Simulation summary

Task: estimate the DFT (r2SCAN) result for Zr5CN4 in R-3m (remark: doubtful: it includes the strain energy of another functional's geometry).
Answer: formation energy from the elements -1.82 eV/atom

Q: What does DFT (PBE) give for YSc2GaN4 in P4/mmm?
A: The electron band mass is 0.22 mₑ.